First-principles data

- cubic Rb3TeF (space group #221): r²SCAN+rVV10 bulk modulus B 23 GPa